Computed values

* ZnCO₃·5H₂O [P1]: r2SCAN+rVV10 B_0 33 GPa
* TiV₂O₆ [Pmn2₁]: r2SCAN+U B_0 204 GPa